{"compound": "trigonal MgKSbCl₆", "space_group": "#149", "method": "SCAN+rVV10", "remark": "doubtful: it includes the strain energy of another functional's geometry", "ΔEf [eV atom⁻¹]": -1.70}
{"compound": "cubic LuRbFr₂F₆", "space_group": "#225", "system": "(110) surface plane, slab thickness = 10.2 Å", "method": "HISS", "theoretical VBM–CBM gap [eV]": 7.68}